Simulation summary

borosilicate glass with four B to 15 Si (modelled as Si30B8O72), reaction B-O + NH3 → B-NH2 + H-O of one molecule with one B-O bond, at one 1.37 Å bond picked for a low transition state, with the attacked B bonded to 3 O, and the leaving O to 1 B and 1 Si at an angle of 124° to the bond, in the product by r2SCAN+rVV10 (remark: the glass is a bond-switching model) → internuclear distance r between the attacked boron and the leaving oxygen 3.13 angstrom, distance of the molecule's nitrogen atom from the attacked boron atom 1.43 angstrom, distance between the N of the molecule and the transferred H 1.81 angstrom, O···H distance (leaving atom to transferred atom) 0.98 angstrom